{"compound": "LuIn3", "space_group": "Pm-3m", "method": "anisotropic Eliashberg theory in PBEsol", "superconducting transition temperature from anisotropic Eliashberg theory [K]": 0.4, "experimental value": "superconducting temperature 0.2 K (AuCu3 type)"}
{"compound": "ZrTc2Sn", "space_group": "Fm-3m, no. 225", "method": "anisotropic Eliashberg theory in PBEsol", "superconducting transition temperature from anisotropic Eliashberg theory [K]": 2.1}
{"compound": "Pd2CuH2", "space_group": "I4/mmm, no. 139", "method": "anisotropic Eliashberg theory in PBEsol", "superconducting transition temperature from anisotropic Eliashberg theory [K]": 1.3}
{"compound": "CuBe3", "space_group": "P63/mmc", "method": "anisotropic Eliashberg theory in PBEsol", "superconducting transition temperature from anisotropic Eliashberg theory [K]": 1.3}
{"compound": "pyrite-type palladium diselenide", "method": "anisotropic Eliashberg theory in PBEsol", "superconducting transition temperature from anisotropic Eliashberg theory [K]": 8.3}
{"compound": "B20 PtAl", "space_group": "P213, no. 198", "method": "anisotropic Eliashberg theory in PBEsol", "superconducting transition temperature from anisotropic Eliashberg theory [K]": 0.0}
{"compound": "SrZn2Al2", "space_group": "I4/mmm, no. 139", "method": "anisotropic Eliashberg theory in PBEsol", "superconducting transition temperature from anisotropic Eliashberg theory [K]": 0.0}
{"compound": "Sc2TcSi", "space_group": "Fm-3m, no. 225", "method": "anisotropic Eliashberg theory in PBEsol", "superconducting transition temperature from anisotropic Eliashberg theory [K]": 0.2}
{"compound": "Mg2In", "space_group": "P-62m, no. 189", "method": "anisotropic Eliashberg theory in PBEsol", "superconducting transition temperature from anisotropic Eliashberg theory [K]": 0.3, "experimental value": "superconducting temperature 3.2 K"}
{"compound": "MoAlSi", "space_group": "Fdd2", "method": "anisotropic Eliashberg theory in PBEsol", "superconducting transition temperature from anisotropic Eliashberg theory [K]": 0.0}
{"compound": "CuBe", "space_group": "Cmcm", "method": "anisotropic Eliashberg theory in PBEsol", "superconducting transition temperature from anisotropic Eliashberg theory [K]": 0.0}
{"compound": "Mg3Pt2Be3", "space_group": "R-3m", "method": "anisotropic Eliashberg theory in PBEsol", "superconducting transition temperature from anisotropic Eliashberg theory [K]": 5.2}